Crystal  Functional  Work per unit area to separate the interface into two free surfaces [J m-2]  Interfacial dipole shift [eV]
Fd$\bar{3}$m zinc aluminate (100)/R$\bar{3}$m NaInSe$_2$(10$\bar{1}$4) interface  r2SCAN+rVV10  0.90  0.09